Calculated properties

tetragonal Ti$_2$Nb$_3$Co$_4$CuGe$_5$ [I$\bar{4}$m2], temperature: 300 | Boltzmann equation in the hybrid HSE06 | mean lattice thermal conductivity at 300 K by the Boltzmann equation in HSE06 19.29 W/(m K) | lattice thermal conductivity in its worst direction at 300 K by the Boltzmann equation in HSE06 12.52 W/(m K) | ratio of the best direction's lattice thermal conductivity to the worst's at 300 K by the Boltzmann equation in HSE06 1.81 | mean width of the phonons, as a share of their frequency, at 300 K by the Boltzmann equation in HSE06 0.37 % | share of the lattice thermal conductivity that is tunnelling between modes at 300 K by the Boltzmann equation in HSE06 1.59 %
monoclinic Ca$_2$Fe$_2$N$_3$ [C2/m], (111)-oriented surface | r2SCAN | surface energy 1.13 J/m²
monoclinic Na$_3$La(BO$_3$)$_2$ [P2$_1$/c] | HSE06 | calculated band gap 5.44 eV
monoclinic Tl$_2$Ta$_3$NbO$_{11}$ [C2/c] | r²SCAN with the gap of HSE06, with independent particles | film's refractive index n at 532 nm 2.56
tetragonal La$_4$Sb$_3$ [I4/mmm] | PBEsol | bulk modulus 55 GPa
Pb7Bi4Te11Se2 [P-1] | r²SCAN+rVV10 | shear modulus 21 GPa | Young's modulus 51 GPa
tetragonal Zn$_2$SiSe$_4$ [I$\bar{4}$] | Meep, on r²SCAN+rVV10 with the gap of HSE06 | efficiency of a flat lens's zone at 532 nm 72 %
tetragonal RbBaP [P$\bar{4}$2$_1$m] | r²SCAN+rVV10 | volume 41.0 Å³ per atom
TiV4Al2C3 [R-3m] | r2SCAN | formation energy -0.67 eV per atom
cubic NF$_3$ [P2$_1$3] | HSE06 | calculated band gap 9.02 eV
rhombohedral Be$_{10}$O$_7$N$_2$ [R3m], temperature: 300, grain: 20 | PBEsol | lattice thermal conductivity along c at 300 K by the Boltzmann equation in PBEsol 57.14 W/(m K)
tetragonal RhVO$_4$ [P4$_3$] | r²SCAN+U | density 5.86 g/cm³ | energy above competing phases 15 meV/atom
rhombohedral Tl$_2$BiInSe$_4$ [R$\bar{3}$m], (01$\bar{1}$8)-oriented surface | r2SCAN | surface energy 0.21 J/m²
monoclinic Bi$_2$MgCo$_2$O$_8$ [C2/m] | r²SCAN+U | magnetic moment 0.00 μB per atom
SrB2O3F2 [P31m] | rev-vdW-DF2 | density 4.10 g/cm³ | energy above competing phases 15 meV/atom
cubic Zr$_6$NbS$_8$ [Fm$\bar{3}$m] | r2SCAN | formation energy -1.60 eV per atom
rhombohedral TiNbC$_2$ [R$\bar{3}$m] | r2SCAN | spin polarisation of the current, negative for the minority spin 0.00 % | lowest plasma frequency of any direction 5.80 eV | highest plasma frequency of any direction 6.03 eV | resistivity times mean free path 10.1 10⁻¹⁶ Ω m² | resistivity times mean free path, along the best axis 9.5 10⁻¹⁶ Ω m² | resistivity times mean free path, along the worst axis 10.3 10⁻¹⁶ Ω m²
tetragonal ScNb$_3$O$_8$ [P$\bar{4}$m2] | r2SCAN | least plasma energy over polarisations 0.14 eV | ratio of the second-greatest to the greatest of the three principal plasma energies 1 | share of sunlight that a flat surface absorbs 59 % | transmittance of daylight through a film 10 nm thick 71 % | plasmonic quality −ε1/ε2 at 633 nm 0.00 | reflectance at 633 nm 14 %
trigonal Zr$_3$SeS$_5$ [P31m] | HSE06, on the structure from r²SCAN+rVV10 | electronic permittivity in HSE06 7.67
cubic Ti$_3$TaN$_4$ [Pm$\bar{3}$m], (100)-oriented surface | r2SCAN | surface energy 1.52 J/m²
tetragonal TiMnCo$_4$Zn$_2$ [P4/mmm] | PBEsol | bulk modulus 208 GPa
orthorhombic BiScO$_3$ [Pna2$_1$] | r2SCAN | density 7.43 g/cm³ | cohesive energy 5.51 eV/atom
orthorhombic K$_2$NaSbSeS$_3$ [Pnma] | r²SCAN+rVV10 (remark: without LO-TO splitting) | highest zone-center phonon 393 cm⁻¹
orthorhombic BaSn$_2$O$_5$ [Cmce] | HSE06 | calculated band gap 3.33 eV